FeCoGaSi (110) surface (space group No. 216), d_slab = 7.9 Å
functional: DFT (LDA)
DOS near EF (about ±0.2 eV): 0.780 states/eV per atom